Computed values

Within harmonic transition-state theory on optB88-vdW//rev-vdW-DF2, *Mo(OH)Cl3 → *MoOCl3 + *H over Mo(110) (remark: the same calculation in rev-vdW-DF2 missed its lab check on barriers) is found to have a log10(kf/s⁻¹) at 200 °C of 4.6, a log10(kf/s⁻¹) at 300 °C of 6.1, a log10(kf/s⁻¹) at 400 °C of 7.1 and a base-10 logarithm of the per-site reverse rate constant in s⁻¹ at 300 °C and unit coverages of -1.5.
CHOH* → CH* + OH* on Ru(10-15) was studied in harmonic transition-state theory on r2SCAN+rVV10//rev-vdW-DF2 (remark: the same calculation in rev-vdW-DF2 missed its lab check on barriers), where its log10(kf/s⁻¹) at 200 °C equals 8.4, its log10(kf/s⁻¹) at 300 °C equals 9.1, its log10(kf/s⁻¹) at 400 °C equals 9.6 and its base-10 logarithm of the per-site reverse rate constant in s⁻¹ at 300 °C and unit coverages equals -5.7.